| Crystal | Symmetry | Theory | Result |
|---|---|---|---|
| monoclinic Y$_4$Al$_2$O$_9$ | P2$_1$/c, no. 14 | r2SCAN | rms displacement u$_{rms}$ of Y along [100] at T = 298 K 0.066 Å; root-mean-square displacement of yttrium atoms along b at 298 K 0.066 Å; root mean square atomic displacement (Y, ∥ c, 298 K) 0.075 Å; rms displacement u$_{rms}$ of Al along [100] at T = 298 K 0.065 Å; root-mean-square displacement of aluminum atoms along b at 298 K 0.064 Å; root mean square atomic displacement (Al, ∥ c, 298 K) 0.064 Å |
| MgNi2O3 | P-3m1 | r²SCAN+U | root mean square atomic displacement (Mg, ∥ c, 298 K) 0.066 Å; root-mean-square displacement of magnesium perpendicular to the c axis at 298 K 0.062 Å; root mean square atomic displacement (Ni, ∥ c, 298 K) 0.059 Å; root-mean-square displacement of nickel perpendicular to the c axis at 298 K 0.059 Å; root mean square atomic displacement (O, ∥ c, 298 K) 0.066 Å; root-mean-square displacement of oxygen perpendicular to the c axis at 298 K 0.065 Å |
| monoclinic YMnF$_5$ | C2/c, no. 15 | r²SCAN+U | rms displacement u$_{rms}$ of F along [100] at T = 298 K 0.147 Å; root-mean-square displacement of fluorine atoms along b at 298 K 0.143 Å; root mean square atomic displacement (F, ∥ c, 298 K) 0.151 Å |
| monoclinic Lu$_2$SiO$_5$ | P2$_1$/c, no. 14 | r2SCAN | rms displacement u$_{rms}$ of O along [100] at T = 298 K 0.082 Å; root-mean-square displacement of oxygen atoms along b at 298 K 0.073 Å; root mean square atomic displacement (O, ∥ c, 298 K) 0.082 Å |
| monoclinic Y$_2$VO$_5$ | C2/c, no. 15 | r²SCAN+U | rms displacement u$_{rms}$ of Y along [100] at T = 298 K 0.074 Å; root-mean-square displacement of yttrium atoms along b at 298 K 0.083 Å; root mean square atomic displacement (Y, ∥ c, 298 K) 0.071 Å; rms displacement u$_{rms}$ of V along [100] at T = 298 K 0.068 Å; root-mean-square displacement of vanadium atoms along b at 298 K 0.071 Å; root mean square atomic displacement (V, ∥ c, 298 K) 0.089 Å |
| Ba3ZnNb2O9 | P-3m1 | r2SCAN | root mean square atomic displacement (O, ∥ c, 298 K) 0.086 Å; root-mean-square displacement of oxygen perpendicular to the c axis at 298 K 0.086 Å |
| monoclinic CsBiO$_2$ | C2/c, no. 15 | r2SCAN | rms displacement u$_{rms}$ of Cs along [100] at T = 298 K 0.153 Å; root-mean-square displacement of cesium atoms along b at 298 K 0.182 Å; root mean square atomic displacement (Cs, ∥ c, 298 K) 0.144 Å; rms displacement u$_{rms}$ of Bi along [100] at T = 298 K 0.131 Å; root-mean-square displacement of bismuth atoms along b at 298 K 0.172 Å; root mean square atomic displacement (Bi, ∥ c, 298 K) 0.105 Å |
| monoclinic Zn$_3$(AsO$_4$)$_2$ | P2$_1$/c, no. 14 | r2SCAN | rms displacement u$_{rms}$ of O along [100] at T = 298 K 0.106 Å; root-mean-square displacement of oxygen atoms along b at 298 K 0.105 Å; root mean square atomic displacement (O, ∥ c, 298 K) 0.111 Å |
| tetragonal Ba$_2$ZnSe$_2$F$_2$ | P$\bar{4}$m2, no. 115 | r2SCAN | root mean square atomic displacement (F, ∥ c, 298 K) 0.118 Å; root-mean-square displacement of fluorine perpendicular to the c axis at 298 K 0.107 Å |
| orthorhombic PdPtS$_2$ | Pmna, no. 53 | r2SCAN | rms displacement u$_{rms}$ of Pd along [100] at T = 298 K 0.069 Å; root-mean-square displacement of palladium atoms along b at 298 K 0.091 Å; root mean square atomic displacement (Pd, ∥ c, 298 K) 0.091 Å; rms displacement u$_{rms}$ of Pt along [100] at T = 298 K 0.067 Å; root-mean-square displacement of platinum atoms along b at 298 K 0.083 Å; root mean square atomic displacement (Pt, ∥ c, 298 K) 0.082 Å |
| orthorhombic Gd$_3$NbO$_7$ | Pnma, no. 62 | r2SCAN | rms displacement u$_{rms}$ of O along [100] at T = 298 K 0.081 Å; root-mean-square displacement of oxygen atoms along b at 298 K 0.092 Å; root mean square atomic displacement (O, ∥ c, 298 K) 0.110 Å |
| Tl2PbCu(NO2)6 | Fmmm | r2SCAN | rms displacement u$_{rms}$ of Tl along [100] at T = 298 K 0.221 Å; root-mean-square displacement of thallium atoms along b at 298 K 0.189 Å; root mean square atomic displacement (Tl, ∥ c, 298 K) 0.207 Å; rms displacement u$_{rms}$ of Pb along [100] at T = 298 K 0.112 Å; root-mean-square displacement of lead atoms along b at 298 K 0.114 Å; root mean square atomic displacement (Pb, ∥ c, 298 K) 0.119 Å |
| trigonal V$_2$O$_2$(CN$_2$) | P$\bar{3}$m1, no. 164 | r2SCAN | root mean square atomic displacement (V, ∥ c, 298 K) 0.060 Å; root-mean-square displacement of vanadium perpendicular to the c axis at 298 K 0.065 Å; root mean square atomic displacement (C, ∥ c, 298 K) 0.064 Å; root-mean-square displacement of carbon perpendicular to the c axis at 298 K 0.084 Å; root mean square atomic displacement (O, ∥ c, 298 K) 0.067 Å; root-mean-square displacement of oxygen perpendicular to the c axis at 298 K 0.071 Å |
| monoclinic Na$_4$FeO$_3$ | Cc, no. 9 | r²SCAN+U | rms displacement u$_{rms}$ of O along [100] at T = 298 K 0.107 Å; root-mean-square displacement of oxygen atoms along b at 298 K 0.102 Å; root mean square atomic displacement (O, ∥ c, 298 K) 0.119 Å |
| rhombohedral CuAl$_2$Cr$_3$Se$_8$ | R3m, no. 160 | r2SCAN | root mean square atomic displacement (Se, ∥ c, 298 K) 0.081 Å; root-mean-square displacement of selenium perpendicular to the c axis at 298 K 0.082 Å |
| Ca2Pd2Al | C2/c | r2SCAN | rms displacement u$_{rms}$ of Al along [100] at T = 298 K 0.098 Å; root-mean-square displacement of aluminum atoms along b at 298 K 0.102 Å; root mean square atomic displacement (Al, ∥ c, 298 K) 0.089 Å |
| tetragonal RbCuO | I4/mmm, no. 139 | r2SCAN | root mean square atomic displacement (Rb, ∥ c, 298 K) 0.136 Å; root-mean-square displacement of rubidium perpendicular to the c axis at 298 K 0.142 Å; root mean square atomic displacement (Cu, ∥ c, 298 K) 0.135 Å; root-mean-square displacement of copper perpendicular to the c axis at 298 K 0.120 Å; root mean square atomic displacement (O, ∥ c, 298 K) 0.155 Å; root-mean-square displacement of oxygen perpendicular to the c axis at 298 K 0.123 Å |
| orthorhombic ordered Sr$_{0.5}$Ca$_{0.5}$CO$_3$ | Pmc2$_1$, no. 26 | r2SCAN | rms displacement u$_{rms}$ of Sr along [100] at T = 298 K 0.092 Å; root-mean-square displacement of strontium atoms along b at 298 K 0.082 Å; root mean square atomic displacement (Sr, ∥ c, 298 K) 0.088 Å; rms displacement u$_{rms}$ of Ca along [100] at T = 298 K 0.091 Å; root-mean-square displacement of calcium atoms along b at 298 K 0.099 Å; root mean square atomic displacement (Ca, ∥ c, 298 K) 0.089 Å |
| UB4O8 | C2/c | r²SCAN+U | rms displacement u$_{rms}$ of O along [100] at T = 298 K 0.065 Å; root-mean-square displacement of oxygen atoms along b at 298 K 0.065 Å; root mean square atomic displacement (O, ∥ c, 298 K) 0.065 Å |
| trigonal CaRu$_2$O$_6$ | P$\bar{3}$1m, no. 162 | r2SCAN | root mean square atomic displacement (Ca, ∥ c, 298 K) 0.079 Å; root-mean-square displacement of calcium perpendicular to the c axis at 298 K 0.091 Å; root mean square atomic displacement (Ru, ∥ c, 298 K) 0.077 Å; root-mean-square displacement of ruthenium perpendicular to the c axis at 298 K 0.063 Å; root mean square atomic displacement (O, ∥ c, 298 K) 0.093 Å; root-mean-square displacement of oxygen perpendicular to the c axis at 298 K 0.083 Å |
| orthorhombic Bi$_3$GaS$_6$ | Cmc2$_1$, no. 36 | r²SCAN+rVV10 | rms displacement u$_{rms}$ of Bi along [100] at T = 298 K 0.132 Å; root-mean-square displacement of bismuth atoms along b at 298 K 0.134 Å; root mean square atomic displacement (Bi, ∥ c, 298 K) 0.119 Å; rms displacement u$_{rms}$ of Ga along [100] at T = 298 K 0.115 Å; root-mean-square displacement of gallium atoms along b at 298 K 0.106 Å; root mean square atomic displacement (Ga, ∥ c, 298 K) 0.092 Å |
| monoclinic Sr$_2$LuIrO$_6$ | P2$_1$/c, no. 14 | r2SCAN | rms displacement u$_{rms}$ of Ir along [100] at T = 298 K 0.051 Å; root-mean-square displacement of iridium atoms along b at 298 K 0.052 Å; root mean square atomic displacement (Ir, ∥ c, 298 K) 0.051 Å; rms displacement u$_{rms}$ of O along [100] at T = 298 K 0.088 Å; root-mean-square displacement of oxygen atoms along b at 298 K 0.092 Å; root mean square atomic displacement (O, ∥ c, 298 K) 0.089 Å |
| orthorhombic MgGaSb | Pnma, no. 62 | r2SCAN | rms displacement u$_{rms}$ of Mg along [100] at T = 298 K 0.140 Å; root-mean-square displacement of magnesium atoms along b at 298 K 0.138 Å; root mean square atomic displacement (Mg, ∥ c, 298 K) 0.170 Å; rms displacement u$_{rms}$ of Ga along [100] at T = 298 K 0.160 Å; root-mean-square displacement of gallium atoms along b at 298 K 0.165 Å; root mean square atomic displacement (Ga, ∥ c, 298 K) 0.148 Å |
| CaPtAs | I41md | r2SCAN | root mean square atomic displacement (Ca, ∥ c, 298 K) 0.107 Å; root-mean-square displacement of calcium perpendicular to the c axis at 298 K 0.102 Å; root mean square atomic displacement (Pt, ∥ c, 298 K) 0.090 Å; root-mean-square displacement of platinum perpendicular to the c axis at 298 K 0.094 Å; root mean square atomic displacement (As, ∥ c, 298 K) 0.082 Å; root-mean-square displacement of arsenic perpendicular to the c axis at 298 K 0.105 Å |
| triclinic CaAsP$_2$ | P$\bar{1}$, no. 2 | r2SCAN | rms displacement u$_{rms}$ of Ca along [100] at T = 298 K 0.094 Å; root-mean-square displacement of calcium atoms along b at 298 K 0.112 Å; root mean square atomic displacement (Ca, ∥ c, 298 K) 0.113 Å; rms displacement u$_{rms}$ of As along [100] at T = 298 K 0.092 Å; root-mean-square displacement of arsenic atoms along b at 298 K 0.098 Å; root mean square atomic displacement (As, ∥ c, 298 K) 0.098 Å |
| Ca2TaN3 | Cmc21 | r2SCAN | rms displacement u$_{rms}$ of N along [100] at T = 298 K 0.084 Å; root-mean-square displacement of nitrogen atoms along b at 298 K 0.081 Å; root mean square atomic displacement (N, ∥ c, 298 K) 0.092 Å |
| Ca2CdP2 | Cmc21 | r2SCAN | rms displacement u$_{rms}$ of P along [100] at T = 298 K 0.085 Å; root-mean-square displacement of phosphorus atoms along b at 298 K 0.093 Å; root mean square atomic displacement (P, ∥ c, 298 K) 0.108 Å |
| monoclinic Ba$_6$PtS$_5$ | C2/m, no. 12 | r²SCAN+rVV10 | rms displacement u$_{rms}$ of S along [100] at T = 298 K 0.107 Å; root-mean-square displacement of sulfur atoms along b at 298 K 0.107 Å; root mean square atomic displacement (S, ∥ c, 298 K) 0.108 Å |
| tetragonal Ba$_2$Sr$_2$P$_2$O | I4/mmm, no. 139 | r²SCAN+rVV10 | root mean square atomic displacement (O, ∥ c, 298 K) 0.155 Å; root-mean-square displacement of oxygen perpendicular to the c axis at 298 K 0.079 Å |
| monoclinic KNa$_3$WO$_5$ | C2/m, no. 12 | r2SCAN | rms displacement u$_{rms}$ of W along [100] at T = 298 K 0.074 Å; root-mean-square displacement of tungsten atoms along b at 298 K 0.083 Å; root mean square atomic displacement (W, ∥ c, 298 K) 0.079 Å; rms displacement u$_{rms}$ of O along [100] at T = 298 K 0.093 Å; root-mean-square displacement of oxygen atoms along b at 298 K 0.112 Å; root mean square atomic displacement (O, ∥ c, 298 K) 0.109 Å |
| LuMnO3 | Pnma | r²SCAN+U | rms displacement u$_{rms}$ of Lu along [100] at T = 298 K 0.062 Å; root-mean-square displacement of lutetium atoms along b at 298 K 0.073 Å; root mean square atomic displacement (Lu, ∥ c, 298 K) 0.068 Å; rms displacement u$_{rms}$ of Mn along [100] at T = 298 K 0.068 Å; root-mean-square displacement of manganese atoms along b at 298 K 0.060 Å; root mean square atomic displacement (Mn, ∥ c, 298 K) 0.060 Å |
| langasite-type Ca$_3$Al$_3$TaSi$_2$O$_{14}$ | - | r2SCAN | root mean square atomic displacement (Ca, ∥ c, 298 K) 0.085 Å; root-mean-square displacement of calcium perpendicular to the c axis at 298 K 0.103 Å; root mean square atomic displacement (Al, ∥ c, 298 K) 0.069 Å; root-mean-square displacement of aluminum perpendicular to the c axis at 298 K 0.076 Å; root mean square atomic displacement (Ta, ∥ c, 298 K) 0.059 Å; root-mean-square displacement of tantalum perpendicular to the c axis at 298 K 0.069 Å |